First-principles data

## cleavage of RuF5* into RuF4* + F* on a RuAl(100) slab terminated by Al and pre-covered by 4.7 C2H5 per nm², periodic surface cell of 1.07 square nanometres
harmonic transition-state theory on r2SCAN+rVV10//rev-vdW-DF2 results
remark: the same calculation in rev-vdW-DF2 missed its lab check on clean surfaces' barriers; the layer rearranges into a higher form than its reference, and a lower one may exist; may be too fast, as any rise to the separated fragments isn't counted
log₁₀ of the reaction probability per gas-surface collision at 300 °C, without blocking by the layer: 0.0

## single W adatom on the Mo_0.75Ag_0.25 top layer of Mo(110)
r2SCAN+rVV10 results
remark: the added element's arrangement is assumed
shortest adatom–Mo bond length at the saddle point of the hop with the lowest activation energy: 2.30 Å
hTS of the easiest hop (zero at the clean surface's outermost atom): 1.18 Å
Bader charge in the transition state (TS) of the easiest hop: 0.00 e
absolute Hirshfeld spin moment of the adatom at the saddle point of the easiest hop: 0.00 μ_B

## H-terminated diamond(111), one H per top-layer C atom, etch step (*C)2CH2 → the surface without it + CH2(g) (CH2 leaving; once the site has reacted with 1 H2), lateral cell size: 0.88 nm²
rev-vdW-DF2//r2SCAN+rVV10 results
remark: r2SCAN+rVV10 missed its lab check on desorption
reaction energy ΔE with the products at infinite separation: 4.10 eV

## solid In(C8H7F3NO2)3 (C8H7F3NO2 has SMILES Cc1nc(C=C([O-])C(F)(F)F)oc1C), molecular crystal, space group Pbca, 8 formula units per primitive cell, hypothetical packing copied from the Al analogue
rev-vdW-DF2 results
mean In–O bond distance: 2.176 Å
mean In–N bond distance: 2.242 Å
min. intermol. C-H dist.: 2.61 Å
min. intermol. F-H dist.: 2.38 Å
min. intermol. O-H dist.: 2.52 Å